the study of adsorption in BEEF-vdW (on RPBE's structures) run on Mn2CoGa (space group Imm2), (001) surface finished: σ_BEEF-vdW(ΔE_ads(O)) = 0.26 eV, σ_BEEF-vdW(ΔE_ads(N)) = 0.32 eV, σ_BEEF-vdW(ΔE_ads(N) − ΔE_ads(O)) = 0.30 eV
the study of adsorption in BEEF-vdW (on RPBE's structures) run on (201)-oriented Y3ZrN4 surface (space group #65) finished: σ_BEEF-vdW(ΔE_ads(O)) = 0.52 eV
the study of adsorption in BEEF-vdW (on RPBE's structures) run on (10-11)-oriented C40 NbSi2 surface (space group #180) finished: σ_BEEF-vdW(ΔE_ads(O)) = 0.37 eV
the study of adsorption in BEEF-vdW (on RPBE's structures) run on (110)-oriented ZnMo2O4 surface (space group #46) finished: σ_BEEF-vdW(ΔE_ads(O)) = 0.22 eV, σ_BEEF-vdW(ΔE_ads(N)) = 0.25 eV, σ_BEEF-vdW(ΔE_ads(N) − ΔE_ads(O)) = 0.19 eV